harmonic transition-state theory on rev-vdW-DF2 run on reaction Hf(NH2)CpCl3* → Hf(HCl)Cp(NH)Cl2* on Hf/N-terminated HfN(100) (remark: this method missed its lab check on barriers; the path's real top is probably higher; probably too high; only an estimate, as no saddle converged) finished: log10(kf/s⁻¹) at 200 °C = -11.4, log10(kf/s⁻¹) at 300 °C = -6.8, log10(kf/s⁻¹) at 400 °C = -3.6